Simulation summary

formula; space group; system; method; remark; surface energy γ [J m⁻²]
Ni₄GeSi; Pmn2₁, #31; (1 0 0) face, 7.5 Å film; PBEsol; -; 1.98
Zn₂CdO₃; Cc, #9; (0 1 0) face, 10.1 Å film; HSE06; -; 0.91
BaH₄O₂Br₂; C2/c, #15; (0 0 1) face, 11.4 Å film; r2SCAN; -; 0.22
ZnAg₄Sc₅; P4/mmm, #123; (1 1 0) face, 4.8 Å film; r2SCAN; -; 1.29
BiCdKCl₆; P312, #149; (112̄0) face, 6.9 Å film; r2SCAN; -; 0.19
BiCa₄Te₂I; I4/mmm, #139; (1 0 0) face, 6.3 Å film; LDA; doubtful: it includes the strain energy of another functional's geometry; 0.42
LaRhGe; I41md; (110) surface, 12.2 Å film; r2SCAN+D3(BJ)-ATM+SOC; doubtful: it includes the strain energy of another functional's geometry; 1.28
V2MoSi; Ama2; (110) surface, 7.7 Å film; PET-MAD-S 1.6 (machine-learned potential); -; 2.85
ZnPt₂Si₂; C2/m, #12; (1 1 0) face, 8.2 Å film; N12; doubtful: it includes the strain energy of another functional's geometry; 1.47
CoW; R3̄m, #166; (112̄0) face, 6.7 Å film; optB88-vdW; doubtful: it includes the strain energy of another functional's geometry; 2.88
CuYP; I4₁md, #109; (1 1 0) face, 6.9 Å film; r2SCAN+SOC; -; 1.43
Cd₂SSe; I4₁/amd, #141; (1 1 0) face, 7.8 Å film; PET-OMat-S (machine-learned potential); -; 0.42
GaIn₃N₂As₂; Cm, #8; (0 1 0) face, 7.7 Å film; PET-OMAD-S+D3(BJ) (machine-learned potential); -; 0.97
Ni₂PdPt; R3̄m, #166; (112̄0) face, 4.0 Å film; r2SCAN; -; 2.01
CuYMgP₂; P3m1, #156; (112̄0) face, 16.0 Å film; HSE06; -; 1.10
Nb₂TaHf₃C₆; C2/m, #12; (0 1 0) face, 4.8 Å film; HSE12s; doubtful: it includes the strain energy of another functional's geometry; 3.86
KCuTe; P63/mmc; (11-20) surface, 4.4 Å film; HSE12s; doubtful: it includes the strain energy of another functional's geometry; 0.31
IrLaCa₂; Pnma, #62; (1 0 0) face, 7.5 Å film; vdW-DF-cx; -; 0.95
Zr₈Sc; I4/mmm, #139; (0 0 1) face, 8.8 Å film; HSE06; doubtful: it includes the strain energy of another functional's geometry; 1.43
YGeS; P4/nmm, #129; (1 0 1) face, 6.9 Å film; PBEsol; -; 0.91
In6Sn; R-3; (10-10) surface, 8.1 Å film; PBEsol; -; 0.38
Cu₂NiTi; P2₁/m, #11; (0 1 0) face, 5.6 Å film; PBEsol; -; 2.08
Fe2Pt2Pd5; C2/m; (010) surface, 7.6 Å film; HSE06; doubtful: it includes the strain energy of another functional's geometry; 1.73
IrRbPoO₆; P312, #149; (112̄0) face, 5.5 Å film; r2SCAN; -; 0.35